Computed values

Q: What does ωB97M-V//r²SCAN+rVV10 give for the ligand transfer F* + HBr → Br* + HF, which hands Br to a top Hf atom (originally bonded to 5 F and 3 O) on fluorinated monoclinic HfO2(-111) surface at a F coverage of 18.3 nm⁻² (1.31 nm² slab cell) (remark: not checked against measurements; the starting site has a lower form; the surface is metastable, as it has a lower form)?
A: The reactant adsorption energy before reaction (negative means binding) is -0.39 eV and the E_rxn for the most stable form of the surface found, isolated reactants to isolated products is 0.42 eV.